Calculated properties

pristine p(2×2)-reconstructed Si₀.₅Ge₀.₅(100) slab with tilted dimers after O adsorption at 3.3 per nm², reaction O(g) → O(surface), simulation cell with a 1.23 nm² cross-section parallel to the surface by RPBE//r2SCAN+rVV10 (remark: r2SCAN+rVV10 missed its lab check on metals; a rebuilt layer, which a real surface needn't reach; one random arrangement of the alloy) -> mean ΔE_rxn from zero up to this coverage -6.18 eV
wurtzite CdSe (P6₃mc) containing 1.1×10²¹ cm⁻³ of Al on the Cd site (6.25% substitution), ordered doping with neutral centers, lattice parameters constrained to undoped r2SCAN+rVV10 values, excluding spin-orbit coupling by r²SCAN (remark: not checked against measurements) -> ΔE_VBM (doped minus undoped, host cores aligned) -0.066 eV, band-unfolding weight of the VBM state 83 %, Al-projected weight of the valence-band edge 0.1 %, ΔE_CBM (doped minus undoped, host cores aligned) -0.151 eV, unfolded spectral weight of the conduction band minimum 96 %, Al-projected weight of the conduction-band edge 4.1 %
AB-type thermal Ru ALD on Ru(101̄5) (A = Ru(EtPh)(chd), B = N₂H₄), doses: 10 Pa for 2 s then 100 Pa for 10 s, with 5 s purges, PhEt: ethylbenzene, chd: 1,3-cyclohexadiene by a mean-field microkinetic model on RPBE//rev-vdW-DF2 (worse than guessing on published processes) (remark: this model missed its lab check; every site acts as a step edge in the model; the precursor already loosens a ligand as it lands; the model has no sink for the precursor's carbon, so any that stays limits growth; unlimited, CVD-like growth from an endless supply of gas) -> net Ru loading per cycle at T = 200 °C 0.61 atoms/nm²
the reaction TaI5* → TaI4* + I* on Si-terminated TaSi2(10-12) precovered with 13.8 H per nm², 1.53 nm² cell by r2SCAN+rVV10//rev-vdW-DF2 (remark: the same calculation in rev-vdW-DF2 missed its lab check on clean surfaces' barriers; the surface itself rearranges; the layer rearranges into a higher form than its reference, and a lower one may exist) -> activation barrier relative to the adsorbed reactant 0.83 eV, Ea,app (from the gas-phase reactant) -0.51 eV
silicon (Si) (Fd3̄m), Ta_Si at the 90° Shockley partial, Burgers vector 1/6⟨112⟩, line along ⟨110⟩, glide plane (111), core structure: glide set, with the single-period reconstruction, one defect per 15.4 Å of line by r²SCAN (remark: this method missed its lab check; the clean core has a lower form, which was corrected for) -> defect–dislocation interaction energy at defect charge q = 0, with attraction counted as positive 1.72 eV, defect–dislocation interaction energy at defect charge q = +1, with attraction counted as positive 1.67 eV, defect–dislocation interaction energy at defect charge q = -1, with attraction counted as positive 1.82 eV
(001) SnF₄, reaction Sn(acnac)2* + 2 F* → Sn vacancy + SnF2(acnac)2(g) (acnac = 4-iminopent-2-en-2-olate) at a top Sn atom (originally bonded to 6 F), simulation cell with a 1.65 nm² cross-section parallel to the surface by ωB97M-V//r2SCAN+rVV10 (remark: not checked against measurements) -> energy change on desorption of the etch product 4.33 eV
a-InZnO (In:Zn = 2:1), In atom (bonded to 5 O; 3.49 Å from the defect) at interstitial H (charge -1; as a hydroxyl; nearest metals Zn at 2.5 Å, Zn at 2.6 Å, Zn at 2.6 Å, In at 2.7 Å and In at 2.8 Å) by r²SCAN (remark: not checked against measurements; a learned potential made the glass; it may ionize in a larger cell; metals trap two of the electrons, and in HSE06 such forms are almost never as stable as charge +1; without the cell's charged background, about 0.2 eV higher per unit of positive charge; with the core hole its sign may differ) -> In 1s BE shift (initial state only) vs. mean In BE of the defect-free film 0.03 eV, In 1s binding energy shift in the initial-state approximation, relative to the same atom without the defect -0.11 eV
intact O₂ molecule in the interstitial space of amorphous In–Ga–Zn oxide (In/Ga/Zn = 3/1/1), sites beside voids, averaged by HSE06 (relaxed in HSE06) (remark: a learned potential made the glass; not checked against measurements, and a related check on crystals missed) -> defect correlation energy U_eff 0.21 eV